Task: estimate the Boltzmann equation in the hybrid HSE06 result for TlHoTe2 [R-3m].
Answer: coherence (tunnelling) conductivity normalised to total κL at 300 K (HSE06 + BTE) 8.42 %, κph anisotropy ratio (max/min, 300 K, HSE06-BTE) 1.44, lattice thermal conductivity along the least conductive direction at 300 K (BTE, HSE06) 0.63 W m-1 K-1, avg. phonon linewidth/frequency (300 K, BTE, HSE06) 3.68 % and HSE06 lattice thermal conductivity κ_lat at 300 K, averaged over x, y and z 0.811 W m-1 K-1